Relaxed structures from a DFT study of NiGe (Pnma); MnP-type structure, axes b < a < c, in tension along [001]

They can include metastable forms, forms that only their symmetry keeps from distorting, and reference structures, such as a clean host or a free molecule. Many lattices were held, and may come from another functional.

The crystal (NiGe), relaxed in r2SCAN with its tensile strain held at 1% and its other strains free:
{"group": "Pnma", "cell": {"a": 5.298, "b": 3.441, "c": 5.853}, "sites": [["Ge", "4c", 0.191, 0.25, 0.5846], ["Ni", "4c", 0.0049, 0.25, 0.1935]]}

The crystal (NiGe), relaxed in r2SCAN with its tensile strain held at 2.5% and its other strains free:
{"group": "Pnma", "cell": {"a": 5.285, "b": 3.419, "c": 5.94}, "sites": [["Ge", "4c", 0.1922, 0.25, 0.5825], ["Ni", "4c", 0.0042, 0.25, 0.1952]]}

The crystal (NiGe), relaxed in r2SCAN with its tensile strain held at 5% and its other strains free:
{"group": "Pnma", "cell": {"a": 5.269, "b": 3.377, "c": 6.084}, "sites": [["Ge", "4c", 0.1947, 0.25, 0.0786], ["Ni", "4c", 0.0032, 0.25, 0.6988]]}

The crystal (NiGe), relaxed in r2SCAN with its tensile strain held at 7.5% and its other strains free:
{"group": "Pnma", "cell": {"a": 5.195, "b": 3.376, "c": 6.229}, "sites": [["Ge", "4c", 0.1997, 0.75, 0.0758], ["Ni", "4c", 0.0025, 0.75, 0.7063]]}

The crystal (NiGe), relaxed in r2SCAN with its tensile strain held at 10% and its other strains free:
{"group": "Pnma", "cell": {"a": 4.877, "b": 3.55, "c": 6.374}, "sites": [["Ge", "4c", 0.2399, 0.25, 0.5775], ["Ni", "4c", 0.0019, 0.25, 0.2432]]}

The crystal (NiGe), relaxed in r2SCAN with its tensile strain held at 6.25% and its other strains free:
{"group": "Pnma", "cell": {"a": 5.237, "b": 3.373, "c": 6.157}, "sites": [["Ge", "4c", 0.1966, 0.25, 0.5771], ["Ni", "4c", 0.0028, 0.25, 0.2018]]}

The crystal (NiGe), relaxed in r2SCAN with its tensile strain held at 8.75% and its other strains free:
{"group": "Pnma", "cell": {"a": 5.158, "b": 3.374, "c": 6.302}, "sites": [["Ge", "4c", 0.2028, 0.75, 0.5741], ["Ni", "4c", 0.002, 0.75, 0.2101]]}

The crystal (NiGe), relaxed in r2SCAN with its tensile strain held at 8.12% and its other strains free:
{"group": "Pnma", "cell": {"a": 5.18, "b": 3.373, "c": 6.265}, "sites": [["Ge", "4c", 0.2008, 0.25, 0.575], ["Ni", "4c", 0.0022, 0.25, 0.2077]]}

The crystal (NiGe), relaxed in r2SCAN with its tensile strain held at 6.88% and its other strains free:
{"group": "Pnma", "cell": {"a": 5.217, "b": 3.373, "c": 6.193}, "sites": [["Ge", "4c", 0.1979, 0.25, 0.9236], ["Ni", "4c", 0.0026, 0.25, 0.2962]]}

The crystal (NiGe), relaxed in r2SCAN with its tensile strain held at 9.38% and its other strains free:
{"group": "Pnma", "cell": {"a": 4.882, "b": 3.563, "c": 6.338}, "sites": [["Ge", "4c", 0.2394, 0.25, 0.5789], ["Ni", "4c", 0.0022, 0.25, 0.2428]]}

The crystal (NiGe), relaxed in r2SCAN with its tensile strain held at 9.06% and its other strains free:
{"group": "Pnma", "cell": {"a": 5.129, "b": 3.388, "c": 6.32}, "sites": [["Ge", "4c", 0.2053, 0.75, 0.5739], ["Ni", "4c", 0.002, 0.75, 0.2135]]}

The crystal (NiGe), relaxed in r2SCAN with its tensile strain held at 8.45% and its other strains free:
{"group": "Pnma", "cell": {"a": 5.171, "b": 3.372, "c": 6.284}, "sites": [["Ge", "4c", 0.2016, 0.25, 0.5746], ["Ni", "4c", 0.0021, 0.25, 0.2087]]}

The crystal (NiGe), relaxed in PBEsol with its tensile strain held at 1% and its other strains free:
{"group": "Pnma", "cell": {"a": 5.304, "b": 3.438, "c": 5.786}, "sites": [["Ge", "4c", 0.1892, 0.25, 0.9125], ["Ni", "4c", 0.0065, 0.25, 0.3102]]}

The crystal (NiGe), relaxed in PBEsol with its tensile strain held at 2.5% and its other strains free:
{"group": "Pnma", "cell": {"a": 5.297, "b": 3.41, "c": 5.871}, "sites": [["Ge", "4c", 0.1903, 0.75, 0.585], ["Ni", "4c", 0.0056, 0.75, 0.1914]]}

The crystal (NiGe), relaxed in PBEsol with its tensile strain held at 5% and its other strains free:
{"group": "Pnma", "cell": {"a": 5.304, "b": 3.351, "c": 6.015}, "sites": [["Ge", "4c", 0.1924, 0.25, 0.5803], ["Ni", "4c", 0.0039, 0.25, 0.1941]]}

The crystal (NiGe), relaxed in PBEsol with its tensile strain held at 7.5% and its other strains free:
{"group": "Pnma", "cell": {"a": 5.261, "b": 3.326, "c": 6.158}, "sites": [["Ge", "4c", 0.1953, 0.25, 0.5771], ["Ni", "4c", 0.0025, 0.25, 0.1983]]}

The crystal (NiGe), relaxed in PBEsol with its tensile strain held at 8.75% and its other strains free:
{"group": "Pnma", "cell": {"a": 5.225, "b": 3.326, "c": 6.229}, "sites": [["Ge", "4c", 0.1978, 0.25, 0.9244], ["Ni", "4c", 0.002, 0.25, 0.298]]}

The crystal (NiGe), relaxed in PBEsol with its tensile strain held at 9.38% and its other strains free:
{"group": "Pnma", "cell": {"a": 5.2, "b": 3.33, "c": 6.266}, "sites": [["Ge", "4c", 0.1993, 0.25, 0.5749], ["Ni", "4c", 0.0018, 0.25, 0.2042]]}

The crystal (NiGe), relaxed in PBEsol with its tensile strain held at 12.5% and its other strains free:
{"group": "Pnma", "cell": {"a": 4.849, "b": 3.506, "c": 6.444}, "sites": [["Ge", "4c", 0.2455, 0.75, 0.5742], ["Ni", "4c", 0.0009, 0.75, 0.2469]]}

The crystal (NiGe), relaxed in PBEsol with its tensile strain held at 11.25% and its other strains free:
{"group": "Pnma", "cell": {"a": 4.86, "b": 3.531, "c": 6.373}, "sites": [["Ge", "4c", 0.2393, 0.25, 0.5769], ["Ni", "4c", 0.002, 0.25, 0.2425]]}

The crystal (NiGe), relaxed in PBEsol with its tensile strain held at 10.63% and its other strains free:
{"group": "Pnma", "cell": {"a": 5.151, "b": 3.334, "c": 6.337}, "sites": [["Ge", "4c", 0.2032, 0.25, 0.5731], ["Ni", "4c", 0.0017, 0.25, 0.2095]]}

The crystal (NiGe), relaxed in PBEsol with its tensile strain held at 10% and its other strains free:
{"group": "Pnma", "cell": {"a": 5.178, "b": 3.331, "c": 6.301}, "sites": [["Ge", "4c", 0.201, 0.25, 0.574], ["Ni", "4c", 0.0017, 0.25, 0.2066]]}

The crystal (NiGe), relaxed in RPBE with its tensile strain held at 1% and its other strains free:
{"group": "Pnma", "cell": {"a": 5.429, "b": 3.508, "c": 5.946}, "sites": [["Ge", "4c", 0.1904, 0.25, 0.5864], ["Ni", "4c", 0.0049, 0.25, 0.1915]]}

The crystal (NiGe), relaxed in RPBE with its tensile strain held at 2.5% and its other strains free:
{"group": "Pnma", "cell": {"a": 5.438, "b": 3.469, "c": 6.035}, "sites": [["Ge", "4c", 0.1915, 0.25, 0.5834], ["Ni", "4c", 0.004, 0.25, 0.1929]]}

The crystal (NiGe), relaxed in RPBE with its tensile strain held at 5% and its other strains free:
{"group": "Pnma", "cell": {"a": 5.428, "b": 3.421, "c": 6.182}, "sites": [["Ge", "4c", 0.1936, 0.25, 0.5794], ["Ni", "4c", 0.0023, 0.25, 0.1957]]}

The crystal (NiGe), relaxed in RPBE with its tensile strain held at 7.5% and its other strains free:
{"group": "Pnma", "cell": {"a": 5.387, "b": 3.397, "c": 6.329}, "sites": [["Ge", "4c", 0.1966, 0.25, 0.0762], ["Ni", "4c", 0.0011, 0.25, 0.7001]]}

The crystal (NiGe), relaxed in RPBE with its tensile strain held at 8.75% and its other strains free:
{"group": "Pnma", "cell": {"a": 5.348, "b": 3.396, "c": 6.403}, "sites": [["Ge", "4c", 0.1989, 0.25, 0.5747], ["Ni", "4c", 0.0007, 0.25, 0.2035]]}

The crystal (NiGe), relaxed in RPBE with its tensile strain held at 12.5% and its other strains free:
{"group": "Pnma", "cell": {"a": 4.96, "b": 3.578, "c": 6.623}, "sites": [["Ge", "4c", 0.2496, 0.25, 0.073], ["Ni", "4c", 0, 0.75, 0.2503]]}

The crystal (NiGe), relaxed in RPBE with its tensile strain held at 11.25% and its other strains free:
{"group": "Pnma", "cell": {"a": 4.97, "b": 3.606, "c": 6.55}, "sites": [["Ge", "4c", 0.2454, 0.75, 0.5757], ["Ni", "4c", 0.001, 0.75, 0.247]]}

The crystal (NiGe), relaxed in RPBE with its tensile strain held at 10.63% and its other strains free:
{"group": "Pnma", "cell": {"a": 5.263, "b": 3.412, "c": 6.513}, "sites": [["Ge", "4c", 0.2052, 0.25, 0.5722], ["Ni", "4c", 0.0006, 0.25, 0.2122]]}

The crystal (NiGe), relaxed in RPBE with its tensile strain held at 10% and its other strains free:
{"group": "Pnma", "cell": {"a": 5.296, "b": 3.405, "c": 6.476}, "sites": [["Ge", "4c", 0.2026, 0.25, 0.5731], ["Ni", "4c", 0.0005, 0.25, 0.2087]]}
